Task: estimate the hybrid DFT (HSE06) result for a Zr_{Hf}-Sr_{Hf} pair in monoclinic HfO₂.
Answer: binding energy (positive if they attract) (Sr_Hf(-1) + Zr_Hf(0) → Sr_Hf–Zr_Hf(-1)) 0.05 eV and binding energy (positive if they attract) (Sr_Hf(-2) + Zr_Hf(0) → Sr_Hf–Zr_Hf(-2)) 0.05 eV